Computed values

crystal  space group  case  method  remark  result
bare monoclinic HfO2(001)  -  ordered monolayer of the phosphonic acid C6H6F9O3P (R-PO(OH)2 → RPO3H* + H*, R = 1H,1H,2H,2H-perfluorohexyl, H* on a surface anion), 3.79 molecules per nm², 1 per cell  rev-vdW-DF2  this kind of calculation missed its lab check; such tilts were far too large  chain tilt θt away from the perpendicular to the surface 26 deg
hexagonal CdS  -  point defect Pd_{i}  r2SCAN+rVV10  the spin is unsure; a lower state may be missing  number of unpaired electrons in the +2 charge state 2; number of unpaired electrons in the +1 charge state 1; number of unpaired electrons in the 0 charge state 0.0; μ_Pd in the PAW sphere at defect charge state q = +2 0.97 μ_B; μ_Pd in the PAW sphere at defect charge state q = +1 0.45 μ_B
adsorbate-free cubic-phase TaN(100) with structural distortion  -  N atom (bonded to 2 C and Si, and to Ta of the surface; one of 2 alike) of intact adsorbed SiH2(NEt2)2, adsorbed at an areal density of 0.65/nm²  r2SCAN ΔSCF on r2SCAN+rVV10 geometries  its lab check passed, but had no case like this; the thin slab distorts; the surface is metastable, as it has a lower form; the slab is probably too thin, so it may be 0.4 eV off; the hole is probably overscreened in this small cell  EB(N 1s) (EF = 0, calibrated to one experimental line) 399.91 eV; XPS chemical shift of N 1s from the substrate component 1.49 eV; final-state term of ΔEB(N 1s) relative to the substrate peak 1.19 eV
4H-SiC  -  Ti_{Si}-C_{Si} complex, 4H polytype, charge -1, spin 1/2, on the quasi-cubic site of Si and the quasi-cubic site of Si, about C1 symmetry, nucleus: Si with 4 C at 1.84 to 1.91 Å, 3.01 Å from the atom with the most spin  r2SCAN on HSE06 geometries  rough, as it's sensitive to the k-mesh; the isotropic part lacks core polarization  isotropic hyperfine interaction with the ²⁹Si nucleus -16.3 MHz; axial spin-dipolar term b of the ²⁹Si A-tensor (A∥ = a_iso + 2b) 0.17 MHz
a-InGaZnO (In:Ga:Zn = 1:1:4)  -  nearest metal to an H on metal at an O vacancy holding one H (charge +1)  LAK ΔSCF on r2SCAN geometries  not checked against measurements; a learned potential made the glass; some sites include a lasting rearrangement of the glass  1σ spread of the Ga 2p core-level binding-energy shift over 8 sites where that atom is Ga 0.19 eV; 1σ spread of the Zn 2p core-level binding-energy shift over 9 sites where that atom is Zn 0.29 eV
HfSiO4  I41/amd  Fe on Hf's site, charge +1, spin 7/2, about C1 symmetry, nucleus: O with 1 Si at 1.61 Å and 1 Hf at 2.20 Å, 2.43 Å from the atom with the most spin  r2SCAN on HSE06 geometries  -  ¹⁷O quadrupole coupling constant 4.55 MHz; site spin magnetisation (Voronoi-cell integration) 0.388 electrons
diamond cubic Si  Fd-3m  Zn_{Si}-Sb_{Si} complex, total magnetic moment 1 μB for q = 0 and 0 μB for q = -1  DD-r2SCAN + one-dimensional multiphonon theory with HSE06 coupling  the carrier changes its orbital on the way; from an extrapolated curve; other routes probably dominate; such values missed their lab check badly, and real capture can be far faster  direct multiphonon-emission cross section for valence-band hole capture at 300 K, q = -1 1.1e-14 cm²
(V_N + H) near the interface of polar-oriented GaN with overlying SiO2  -  interface 1 (SiO2 on Ga-polar GaN(0001)), 1.3 Å into the GaN  r2SCAN  one site in one model; the defect moves or rebonds away from this site; includes a wider rearrangement of the stack; an unsure charge correction; its depth differs with its charge; not checked against measurements  H trapping energy relative to the H interstitial 4.8 Å into GaN (positive = bound), EF at the gap center of GaN 0.83 eV